Simulation summary

hybrid DFT (HSE06) gives AuB in I4/mmm a density of states within about 0.2 eV of the Fermi level of 0.217 states/eV per atom and a mean Fermi velocity of 11.85 10⁵ m/s. DFT (PBEsol) gives HgZnBe2S4 in P-42m (-1% (001) biaxial strain) a static dielectric constant of 10.3. PBEsol+SOC gives ZnPd2Ti3 in P4mm a density of states within about 0.2 eV of the Fermi level of 0.837 states/eV per atom, a largest spin moment on one atom of 0.467 μB and a largest orbital moment on one atom, in size of 0.007 μB. PET-MAD-S 1.6 (machine-learned potential) gives In4SbP3 in Cm a bulk modulus of 58 GPa. BEEF-vdW predicts that Ti6Nb3NiPd2 in Cmmm has a density of states within about 0.4 eV of the Fermi level of 1.094 states/eV per atom. DFT-LDA gives rhombohedral Bi2Se3 in R-3m (-4.5% uniaxial strain along [0001]) a lowest optical phonon at the zone centre (negative if imaginary) of 47.42 cm⁻¹. DFT (PBEsol) gives half-Heusler SnPtTi in F-43m a shear modulus (Hill average) of 61.00 GPa, a Young's modulus (Hill average) of 161.4 GPa, an elastic constant C11 of 218.0 GPa, an elastic constant C12 of 119.2 GPa, an elastic constant C44 of 70.22 GPa and a Poisson's ratio (Hill average) of 0.323. DFT (PBEsol) predicts that V2CaO5 in Pmmn has a volume of 12.2 Å³/atom. DFT (r2SCAN) gives Al4C2SSe in I-4 a static dielectric constant of 10.3. GW (G0W0@PBE) predicts that PbAg2SrCl6 in R-3 has a computed band gap of 4.86 eV. HSE06+D3(BJ) gives silicon phosphide in P-3m1 (remark: doubtful: it includes the strain energy of another functional's geometry) a formation energy of -0.14 eV/atom. As measured, SiP (Cmc21) has a formation enthalpy of -61.9 kJ/mol (298 K). DFT (PBEsol) predicts that AlAuZr in F-43m has an electron effective mass of 0.29 m_e. DFT (PBEsol) gives SnAlCaGe2 in Cm (remark: doubtful: the cell and its end members may not have kept one structure) an energy of mixing from CaAl2Ge2 and CaSn2Ge2 in the P-3m1 structure of 63.38 meV/atom. DFT (PBEsol) predicts that RhV in Cmmm (+1.6% [001] uniaxial strain) (remark: without LO-TO splitting) has a highest zone-center phonon of 312 cm-1. r2SCAN+SOC gives AlTi4C2Se in P-6m2 (with the lattice vectors of Ti4GaC2Se) a density of states within about 0.2 eV of the Fermi level of 0.248 states/eV per atom. r2SCAN+SOC predicts that IrCsS2 in P-3m1 has a computed band gap of 1.46 eV.